Task: estimate the r2SCAN result for CeNi4Zn8 (space group I4/mmm).
Answer: highest magnetic moment on any atom 0.86 μ_B, net magnetization 0.00 T, absolute value of the spin polarization at EF 0.00 % and ferromagnetic stabilization energy relative to the lowest competing magnetic order -36 meV per magnetic atom

Q: What does r2SCAN give for Ba3Cr2O8 (space group R-3m) (remark: the magnetic order is undecided)?
A: The highest magnetic moment on any atom is 0.74 μ_B and the net magnetization is 0.00 T.

Task: estimate the r2SCAN result for LaSm2Co (space group Pnma) (remark: 4f moments left out).
Answer: highest magnetic moment on any atom 0.07 μ_B, net magnetization 0.03 T and absolute value of the spin polarization at EF 32 %

Task: estimate the r2SCAN result for Cu3Au-type MnPt3.
Answer: highest magnetic moment on any atom 4.06 μ_B, net magnetization 0.89 T, absolute value of the spin polarization at EF 22 % and ferromagnetic stabilization energy relative to the lowest competing magnetic order 29 meV per magnetic atom
Measurements on MnPt3 (Pm-3m) find an ordered moment of 3.6 μB (Cu3Au type, for Mn, 77 K, neutron diffraction and magnetization) and a saturation magnetisation of 0.8 T (AuCu3 type, 80 K).

Task: estimate the r2SCAN result for Mn2Ir (space group Cmcm).
Answer: highest magnetic moment on any atom 3.68 μ_B, net magnetization 0.00 T, absolute value of the spin polarization at EF 0.00 % and ferromagnetic stabilization energy relative to the lowest competing magnetic order -331 meV per magnetic atom

Q: What does r2SCAN give for Ba3Ir2O9 (space group R-3c)?
A: The highest magnetic moment on any atom is 0.95 μ_B, the net magnetization is 0.00 T and the ferromagnetic stabilization energy relative to the lowest competing magnetic order is -80 meV per magnetic atom.

Task: estimate the r2SCAN result for GdTiSbO6 (space group P312) (remark: the magnetic order is undecided).
Answer: highest magnetic moment on any atom 6.88 μ_B, net magnetization 0.71 T and ferromagnetic stabilization energy relative to the lowest competing magnetic order 0.0 meV per magnetic atom

Q: What does r2SCAN give for Sc7Al3 (space group Cmmm) (remark: the magnetic order is undecided)?
A: The highest magnetic moment on any atom is 0.35 μ_B, the net magnetization is 0.00 T, the absolute value of the spin polarization at EF is 0.00 % and the ferromagnetic stabilization energy relative to the lowest competing magnetic order is 0.0 meV per magnetic atom.

Q: What does r2SCAN give for Mn8Ge (space group Fmmm)?
A: The highest magnetic moment on any atom is 3.81 μ_B, the net magnetization is 0.00 T and the absolute value of the spin polarization at EF is 0.00 %.

Task: estimate the r²SCAN+U result for Zn2Al3CrO8 (space group R-3m).
Answer: highest magnetic moment on any atom 2.45 μ_B, net magnetization 0.00 T and ferromagnetic stabilization energy relative to the lowest competing magnetic order -2 meV per magnetic atom

Q: What does r2SCAN give for Fe5Rh4Ge (space group C2/m)?
A: The highest magnetic moment on any atom is 3.32 μ_B, the net magnetization is 1.66 T, the absolute value of the spin polarization at EF is 46 % and the ferromagnetic stabilization energy relative to the lowest competing magnetic order is 61 meV per magnetic atom.

Task: estimate the r2SCAN result for VNiGe (space group Pnma).
Answer: highest magnetic moment on any atom 1.72 μ_B, net magnetization 0.00 T, absolute value of the spin polarization at EF 0.00 % and ferromagnetic stabilization energy relative to the lowest competing magnetic order -109 meV per magnetic atom

Task: estimate the r2SCAN result for Ba2TmCu3O7 (space group Pmmm) (remark: 4f moments left out).
Answer: highest magnetic moment on any atom 0.42 μ_B, net magnetization 0.00 T, absolute value of the spin polarization at EF 0.00 % and ferromagnetic stabilization energy relative to the lowest competing magnetic order -20 meV per magnetic atom

Q: What does r2SCAN give for TiMo(PO4)3 (space group R-3) (remark: the magnetic order is undecided)?
A: The highest magnetic moment on any atom is 0.53 μ_B, the net magnetization is 0.05 T and the ferromagnetic stabilization energy relative to the lowest competing magnetic order is 1 meV per magnetic atom.

Task: estimate the r2SCAN result for YSc2Sb (space group Cmcm).
Answer: highest magnetic moment on any atom 0.37 μ_B, net magnetization 0.00 T, absolute value of the spin polarization at EF 0.00 % and ferromagnetic stabilization energy relative to the lowest competing magnetic order -11 meV per magnetic atom

Q: What does r2SCAN give for Y4MnS7 (space group Cm)?
A: The highest magnetic moment on any atom is 4.35 μ_B, the net magnetization is 0.00 T and the ferromagnetic stabilization energy relative to the lowest competing magnetic order is -8 meV per magnetic atom.

Task: estimate the r2SCAN result for V2AlN (space group P63/mmc).
Answer: highest magnetic moment on any atom 0.72 μ_B, net magnetization 0.00 T, absolute value of the spin polarization at EF 0.00 % and ferromagnetic stabilization energy relative to the lowest competing magnetic order -15 meV per magnetic atom

Task: estimate the r2SCAN result for MnPt12Sn3 (space group P4/mmm) (remark: the magnetic order is undecided).
Answer: highest magnetic moment on any atom 4.18 μ_B, net magnetization 0.24 T, absolute value of the spin polarization at EF 6 % and ferromagnetic stabilization energy relative to the lowest competing magnetic order 2 meV per magnetic atom

Q: What does r²SCAN+U give for Ba2Cu(AsO4)2 (space group C2/m)?
A: The highest magnetic moment on any atom is 0.71 μ_B, the net magnetization is 0.00 T and the ferromagnetic stabilization energy relative to the lowest competing magnetic order is -10 meV per magnetic atom.

Q: What does r2SCAN give for Hf2Cr2C3 (space group C2/m)?
A: The highest magnetic moment on any atom is 1.23 μ_B, the net magnetization is 0.00 T, the absolute value of the spin polarization at EF is 0.00 % and the ferromagnetic stabilization energy relative to the lowest competing magnetic order is -30 meV per magnetic atom.

Q: What does r²SCAN+U give for KNaMnO2 (space group C2/m)?
A: The highest magnetic moment on any atom is 3.82 μ_B, the net magnetization is 0.00 T and the ferromagnetic stabilization energy relative to the lowest competing magnetic order is -121 meV per magnetic atom.

Task: estimate the r²SCAN+U+rVV10 result for BaMn4Cl12 (space group Im-3).
Answer: highest magnetic moment on any atom 4.22 μ_B, net magnetization 0.51 T, absolute value of the spin polarization at EF 100 % and ferromagnetic stabilization energy relative to the lowest competing magnetic order 47 meV per magnetic atom

Task: estimate the r2SCAN result for Co3Al2Si (space group P-3m1).
Answer: highest magnetic moment on any atom 0.65 μ_B, net magnetization 0.26 T, absolute value of the spin polarization at EF 55 % and ferromagnetic stabilization energy relative to the lowest competing magnetic order 9 meV per magnetic atom

Q: What does r²SCAN+U give for SnVO4 (space group P-421m)?
A: The highest magnetic moment on any atom is 0.83 μ_B, the net magnetization is 0.00 T and the ferromagnetic stabilization energy relative to the lowest competing magnetic order is -4 meV per magnetic atom.